First-principles data

Within r2SCAN on r2SCAN+rVV10 geometries, a surface Ir atom (bonded to 9 Ir, and to Si of the adsorbate; 1.2 Å below the adsorbate-free surface's top heavy atom) beside reacted SiH2Cl2 (split into ClHSi (on Ir and O), OH (with O from the slab, with no bond to the surface) and Cl (on Ir)) on Ir(111), with a quarter layer of O in fcc hollows (2×2) (coverage 0.98 per nm²) (remark: other products may be lower) is found to have a ground-state q_Bader(Ir) of -0.57 e and an Ir Bader charge (core-hole state, incl. hole charge) of -0.69 e.